Computed values

crystal, symmetry, system, method, remark, smallest-magnitude principal value of the ⁷³Ge hyperfine tensor [MHz], ⁷³Ge A-tensor principal component (second largest in magnitude) [MHz], ⁷³Ge principal hyperfine coupling constant (largest in magnitude) [MHz]
diamond-cubic Ge, Fd3̄m, "V(Ge)-P(Ge) associate, at the measured lattice, charge 0, spin 1/2, about Cs symmetry, nucleus: Ge with 4 Ge at 2.44 to 2.48 Å, 2.48 Å from the atom with the most spin, mean of 2 alike", HSE06 hybrid DFT, "probably depends on the cell's size; sensitive to the k-mesh; rough, as it's sensitive to the k-mesh; the isotropic part lacks core polarization", -3.26, -4.10, -11.0